First-principles data

* amorphous InGaZnO4 quenched at 270 K/ps, O atom (neighbours Ga at 1.86 Å (which has 4 O), In at 2.15 Å (6 O), In at 2.35 Å (6 O), In at 2.45 Å (6 O)), non-defective cell, melt-quench realization 1, spectrum broadened by 1 eV, photon energies calibrated using the experimental ZnO peak: r2SCAN with half a core hole (remark: such values missed their lab check; a learned potential made the glass) O K-edge absorption onset at a cross section of 0.25 Mb 531.80 eV, O K-edge XAS intensity-weighted average energy (IWAE, 528–548 eV) 538.66 eV, X-ray absorption peak energy Ep (O K edge, 1st of 5 peaks) 533.6 eV, O K-edge absorption peak energy (2nd of 5 peaks) 537.1 eV, energy position of peak 3 of 5 in the O K-edge absorption spectrum 539.0 eV, photon energy of the 4th of 5 absorption maxima at the oxygen K edge 541.4 eV
* reaction 2/3 Ru3(CO)12(g) + 3/2 Si2H6(g) → Ru2Si3(s) + 8 CO(g) + 9/2 H2(g): RPBE//rev-vdW-DF2 (remark: this method missed its lab check, putting depositions too far uphill) electronic energy change of the reaction, ΔE 2.33 eV, free energy change of the reaction at 200 °C, 1 bar of each gas -4.73 eV, free energy change of the reaction at 300 °C, 1 bar of each gas -6.06 eV, free energy change of the reaction at 400 °C, 1 bar of each gas -7.39 eV
* α-cristobalite SiO2(101) surface with 4.9 single silanols/nm², etch step (*O)3Ge(OH) + HF(g) + H2O(g) → (*O)3GeF + H2O(g) + H2O(g) (HF replacing OH, with H2O as the proton's relay; Ge in place of the reacting Si atom), simulation cell of 1.63 nm²: transition-state theory on HSE06-D3(BJ)//r2SCAN+rVV10 with a ωB97M-V cluster correction (remark: r2SCAN+rVV10 missed its lab check on barriers; a lower path may exist; the products lie above the transition state) log₁₀[k(25 °C)/s⁻¹] for reaction from the adsorbed complex -0.8, log₁₀[k(250 °C)/s⁻¹] for reaction from the adsorbed complex 4.6, log₁₀[k(600 °C)/s⁻¹] for reaction from the adsorbed complex 7.5
* alpha-Si3N4, B in an interstitial position (B_i), best-case growth conditions for incorporation, μ_B = -0.52 eV with the elemental standard state as zero: r2SCAN with HSE06 band edges (remark: a lower state may be missing; the guest may have taken a host atom's site; not checked against measurements) formation energy in the +1 charge state with the Fermi level at the valence band maximum 2.82 eV, formation energy with the Fermi level at midgap 5.89 eV